r²SCAN+SOC gives a sheet of monoclinic Bi₂In₃SbTe₉ in Cm, No. 8 (2-layer) (remark: doubtful) a valence band maximum below the vacuum level of 5.1 eV.
r²SCAN+D3(BJ) predicts that a sheet of Cu2SnCl6 in R-3 (1 layer) has a valence band maximum below the vacuum level of 6.0 eV.
LDA predicts that a sheet of In₄S₃Se (remark: doubtful) has a valence band maximum below the vacuum level of 6.4 eV.
N12 predicts that the (112̄0) facet of rhombohedral Hg₂SeTe₄Zn₃ in R3m, No. 160 (6.5 Å thick film) has a valence band maximum below the vacuum level of 5.0 eV.
r²SCAN+rVV10 gives a sheet of rhombohedral aluminium trichloride (AlCl₃) in R3̄, No. 148 (3-layer) a valence band maximum below the vacuum level of 8.3 eV.
r²SCAN+D4 gives a sheet of Bi2Sb4SeTe8 in C2/m (2 layers) a valence band maximum below the vacuum level of 5.0 eV.
HSE gives Br substituting for Cl in a sheet of TaGaOCl4 (1 in 16) a valence band maximum below the vacuum level of 7.6 eV.
r²SCAN+rVV10 predicts that a sheet of CoSI in C2/m (1 layer) has a valence band maximum below the vacuum level of 5.3 eV.
HSE gives the (010) facet of monoclinic Al₅As₃Sb₂ in Cm, No. 8 (6.2 Å thick film) a valence band maximum below the vacuum level of 5.6 eV.
MS0 predicts that the (110) facet of tetragonal stannic sulfide (SnS₂) in I4̄2d, No. 122 (8.1 Å thick film) has a valence band maximum below the vacuum level of 6.9 eV. Experiment gives SnS2 (P-3m1) an ionisation energy of 6.54 eV.
GGA-PBEsol gives the (100) facet of orthorhombic AuFrSe in Cmcm, No. 63 (7.3 Å thick film) a valence band maximum below the vacuum level of 4.2 eV.
HSE gives a sheet of trigonal plumbous iodide (PbI₂) in P3m1, No. 156 (3-layer) a valence band maximum below the vacuum level of 6.7 eV.
optB88-vdW predicts that the (001) surface of KHgS in C2/m (21.3 Å film) has a valence band maximum below the vacuum level of 3.4 eV.
HSE06+D3(BJ) gives a sheet of monoclinic gallium sesquiselenide (Ga₂Se₃) in C2/m, No. 12 (2-layer) a valence band maximum below the vacuum level of 5.7 eV.
TASK predicts that a sheet of monoclinic tellurium disulfide (TeS₂) in C2, No. 5 (1L) has a valence band maximum below the vacuum level of 5.8 eV.
r²SCAN+rVV10 predicts that a sheet of triclinic molybdenum(VI) nitride trichloride (MoNCl₃) in P1̄, No. 2 (2-layer) has a valence band maximum below the vacuum level of 8.0 eV.